Simulation summary

When the (111) facet of fcc aluminium (9.2 Å film) is calculated with r²SCAN, the surface energy is 0.95 J/m². When Al (fcc, Fm-3m) is measured, the mean surface energy is 1.1 J/m².

We ran SevenNet-l3i5 (machine-learned potential) on the (11-20) facet of intermetallic MoRu (P-6m2) (5.5 Å film) and found that its surface energy is 2.55 J/m².

When the (110) facet of rutile germanium(IV) oxide (P4_2/mnm) (6.3 Å film) is calculated with r²SCAN, the surface energy is 0.95 J/m².

We ran SevenNet-0 (machine-learned potential) on the (110) facet of CsCl-type CoFe (9.9 Å film) and found that its surface energy is 2.05 J/m².